Simulation summary

Au(111) with 3.4×10¹⁴ cm⁻² F adsorbed on the terrace, etch step *AuF2 + *F → AuF3(g) (the Au is an adatom, and takes F from the terrace), surface area of 1.16 nm² per cell | r²SCAN+rVV10 | Au-F separation at the saddle point (bond formed in the reaction): 2.07 Å | interatomic Au-F distance in the activated complex (bond cleaved by the reaction): 3.79 Å | lower bound for the TS imaginary mode (magnitude): 84 cm^-1